DFT results

At the DFT (PBEsol) level, tetragonal Cs₂SnPbI₆ (P4/mmm) shows a cell length a of 8.754 Å, a cell parameter along the c axis of 6.217 Å, a ρ of 4.716 g/cc and a mean nearest-neighbour distance of 3.340 Å.
At the DFT (PBE) level, tetragonal Cs₃ZnCl₅ (I4/mcm) (uniaxial strain ∥ [100]: +0.5%) shows a conduction-band effective mass of 0.42 m0.
At the DFT (PBE) level, cubic ordered Sn₀.₅Ge₀.₅ (F4̄3m) shows a bulk elastic modulus of 46 GPa.
According to GFN1-xTB (tight binding), Al4PSbAs2 (I-4) (+0.8% biaxial strain in the (001) plane) has a ΔE vs. the undeformed cell of 0.682 meV/atom and an average in-plane normal stress (+ tensile, − compressive) of 0.610 GPa.
According to PET-OMat-S (machine-learned potential), MgHgZn2Te4 (P-4m2) (-0.75% uniaxial strain along [100]) has a ΔE vs. the undeformed cell of 0.240 meV/atom and a uniaxial stress (tension positive) of -0.330 GPa.
According to MACE-MPA-0 (machine-learned potential), tetragonal ordered GaP₀.₅As₀.₅ (P4̄m2) (+1% (100) biaxial strain) has a V/N of 22.5 Å3/atom.
At the DFT (PBEsol) level, a two-dimensional (2D) nanosheet of WMoS₃Se shows a ΔE_f of -0.86 eV atom⁻¹.
According to HSE06@PBE, rhombohedral LaYAl₂O₆ (R32) (uniaxial ε_[0001] = +1%, ε_⊥ = 0) has a computed E_gap of 6.67 eV.